## tetragonal LaOF (P4/nmm)
DFT (PBEsol) results
lattice constant a: 4.035 Å
cell length c: 5.771 Å
lab value: a = 4.091, c = 5.837 Å (tetragonal, powder, phase in 20% SrO/LaF3 catalyst, XRD)